Formula	Symmetry	Theory	Remark	ΔH<sub>mix</sub> relative to BaO (Fm-3m) and BaTe (Fm-3m) [meV per atom]
Ba<sub>4</sub>TeO<sub>3</sub>	Pm-3m	LDA	doubtful: it includes the strain energy of another functional's geometry	556.6
Ba<sub>2</sub>TeO	P4/mmm	PBEsol	doubtful: the cell and its end members may not have kept one structure	532.7